Computed values

Q: What does BLYP+D3(BJ) give for LiNa2Sb [P6_3mc]?
A: The hole conductivity effective mass (directional harmonic mean) is 0.325 m_e and the mixing energy relative to Na3Sb and Li3Sb in the P63/mmc structure is 54.40 meV/atom.

Task: estimate the PBE result for Pd2RbCs3C4 [Cm] (remark: doubtful).
Answer: hole conductivity effective mass (directional harmonic mean) 0.557 m_e

Task: estimate the r²SCAN+D3(BJ) result for Al2InAs3 [I-4m2].
Answer: hole conductivity effective mass (directional harmonic mean) 0.209 m_e

Q: What does PBEsol give for ordered AlSb0.75As0.25 [P-43m]?
A: The hole conductivity effective mass (directional harmonic mean) is 0.174 m_e, the Voigt–Reuss–Hill shear modulus is 30.91 GPa, the aggregate Young's modulus Y (VRH) is 78.67 GPa, the highest Γ-point phonon frequency of the simulation cell is 348.8 cm⁻¹, the mixing energy relative to AlAs and AlSb in the F-43m structure is 23.06 meV/atom and the Poisson's ratio (Voigt–Reuss–Hill average) is 0.273.